DFT results

formula	space group	case	theory	remark	result
Ta6Mo5Co	Immm	(001) facet, 6.7 Å slab	HSE06	-	net magnetic moment 0.1 μB/atom
LaCuO3	R-3c	-	HSE06	-	density of states within about 0.4 eV of the Fermi level 0.183 states/eV per atom
Sc2Rh5B2Si	P4/mbm	substitutional Ga impurity at the B site (Ga_B), 1 out of 8	r2SCAN+SOC	doubtful: it includes the strain energy of another functional's geometry	substitution energy 1.0 eV
CsRb4F5	C2/m	(100) facet, 11.6 Å slab	optPBE-vdW	doubtful: it includes the strain energy of another functional's geometry	surface energy 0.6 J/m2
MoCuAl4	I4/mmm	substitutional Ge impurity at the Al site (Ge_Al), 1 out of 16	r2SCAN	-	substitution energy 0.4 eV
Y4SiPTeSe	P2/m	-	PBEsol	-	density of states within about 0.4 eV of the Fermi level 0.271 states/eV per atom; shear modulus (Hill average) 48.28 GPa; Young's modulus (Hill average) 119.7 GPa; highest zone-centre vibration of the computed cell 311.5 cm⁻¹; energy of mixing from Y4SiPSe2 and Y4SiPTe2 in the P2/m structure 13.85 meV/atom; Poisson's ratio (Hill average) 0.239
Ba2InSbO6	Fm-3m	substitutional Hg impurity at the In site (Hg_In), 1 out of 4	PBEsol	-	substitution energy 4.9 eV
Eu2SiS4 (europium(II) thiosilicate)	P21/m	substitutional Lu impurity at the Eu site (Lu_Eu) (site 2 of 2), dopant: Lu, 12.5%	r2SCAN	doubtful	net spin moment of the cell 49.33 μB; largest spin moment on one atom 6.918 μB